First-principles data

Compound & Space group & Case & Method & Remark & Surface energy [J/m2] \\
\hline
AgCr2F7 & C2/c & (100) surface & r²SCAN & - & 0.5 \\
trigonal LiMgScNb$_{6}$O$_{11}$ & P3m1 & (01-11) surface plane & r²SCAN & may be polar & 1.5 \\
rhombohedral BiSc(BO$_{3}$)$_{2}$ & R-3 & (11-20) surface plane & r²SCAN & - & 0.8 \\
cubic In$_{2}$Ti$_{2}$O$_{7}$ & Fd-3m & (331) surface plane & r²SCAN & - & 1.0 \\
monoclinic Bi$_{3}$FeO$_{7}$ & P2$_{1}$ & (100) surface plane & r2SCAN+U+rVV10 & - & 0.8 \\
orthorhombic Hf$_{3}$Pt$_{3}$CuInSn$_{2}$ & Imm2 & (051) surface plane & r²SCAN & - & 1.7 \\
trigonal Mn$_{13}$Ge$_{2}$I$_{24}$ & P-3 & (10-11) surface plane & r²SCAN & - & 0.1 \\
orthorhombic ordered In$_{0.5}$Ga$_{0.5}$Sb & Pna2$_{1}$ & (110) surface plane & r²SCAN & - & 0.4 \\
K9BaO(CN2)4F & P2 & (010) surface & r²SCAN & - & 0.2 \\
cubic ordered Mg$_{0.9375}$Zn$_{0.0625}$O & Im-3m & (210) surface plane & r2SCAN+rVV10 & - & 2.0 \\
cubic CuAl & P2$_{1}$3 & (111) surface plane & r²SCAN & - & 1.2 \\
L12 FePd$_{3}$ & - & (111) surface plane & r²SCAN & - & 1.6 \\